Q: What does HISS give for InTi3 [Pm-3m, #221]?
A: The DOS near EF (about ±0.2 eV) is 0.706 states/eV per atom.

Task: estimate the WC result for Ni2RhSc3 [P4/mmm, #123].
Answer: DOS near EF (about ±0.2 eV) 0.597 states/eV per atom

Task: estimate the DFT-HSE06 result for TaLaO4 [C2/c, #15].
Answer: maximum phonon frequency at Γ (simulation cell) 814.9 cm^-1

Task: estimate the PBEsol+SOC result for InTlFr2Cl6 [Fm-3m, #225].
Answer: calculated lowest direct bandgap 2.847 eV

Task: estimate the DFT-HSE06 result for Mg5Y [Cmmm].
Answer: calculated bandgap energy 0.00 eV

Q: What does DFT-HSE06 give for SrHg2Ge2 [I4/mmm] (remark: without LO-TO splitting)?
A: The maximum zone-center phonon frequency (no LO-TO splitting) is 139 cm^-1.

Q: What does DFT-PBEsol give for Mg5S2Te3 [I-4m2, #119] (remark: without LO-TO splitting)?
A: The maximum zone-center phonon frequency (no LO-TO splitting) is 331 cm^-1.

Task: estimate the DFT-PBEsol result for SrPb5Te6 [C2/m] (+4.5% biaxial strain in the (010) plane).
Answer: elastic strain energy 30.89 meV atom⁻¹ and average in-plane stress (tensile positive) 3.017 GPa

Q: What does BEEF-vdW give for Ca2Pt2Sn [Immm]?
A: The volume per atom is 23.5 Å³/atom.

Task: estimate the DFT-HSE06 result for BiAu2Cs4Sb [Amm2, #38].
Answer: calculated bandgap energy 1.52 eV

Q: What does rMS-RPBEl give for Zn2NbSi [P4/mmm, #123]?
A: The DOS near EF (about ±0.2 eV) is 0.480 states/eV per atom and the mean magnitude of the group velocity on the Fermi surface is 5.555 10⁵ m/s.

Q: What does r²SCAN+D3(BJ)-ATM give for Ag2Ca [Imma, #74] ((010) biaxial strain, ε = -3%)?
A: The DOS near EF (about ±0.2 eV) is 0.372 states/eV per atom, the elastic strain energy is 17.83 meV atom⁻¹ and the average in-plane stress (tensile positive) is -4.363 GPa.

Q: What does r²SCAN+SOC give for Ti2Pt2Ni2InAl [P-4m2]?
A: The volume per atom is 14.6 Å³/atom.

Task: estimate the DFT-r2SCAN result for Zr2Al [I4/mmm].
Answer: mass density 5.590 g/cm^3, mean nearest-neighbour distance 2.988 Å, unit-cell parameter a 3.101 Å, unit-cell edge length c 12.94 Å and average Zr-site bond length (8 nearest neighbors) 3.045 Å
Experiment gives Zr2Al (phase not stated) a density of 5.654 g/cm³ (X-ray density).

Task: estimate the DFT-PBEsol result for VTl3O4 [Imm2, #44] (uniaxial [100] strain of -1.5%) (remark: without LO-TO splitting).
Answer: maximum zone-center phonon frequency (no LO-TO splitting) 822 cm^-1

Q: What does HSE06+D3(BJ) give for N2S3O2 [C2/c, #15] (P = 4 GPa)?
A: The calculated bandgap energy is 2.01 eV.